Simulation summary

Calculations on a sheet of SnSeTe with optB88-vdW (remark: without LO-TO splitting) yield a highest optical phonon frequency at Γ of 213 cm-1.
Calculations on TiNbRu4IrAl3 (space group Amm2, No. 38) (-2.25% biaxial strain in the (100) plane, other dimensions held) with PET-OMAD-S (machine-learned potential) yield a ΔE vs. the undeformed cell of 23.05 meV atom⁻¹ and a mean in-plane stress (negative in compression) of -12.46 GPa.
Calculations on trigonal Te with DFT-LDA yield a lowest zone-center optical phonon frequency (negative if imaginary) of 81.19 cm-1.
With GW (G0W0 from PBE), we obtain for SnGeO4 (space group Cmmm) (+1.5% biaxial strain in the (010) plane) a theoretical energy gap of 1.53 eV.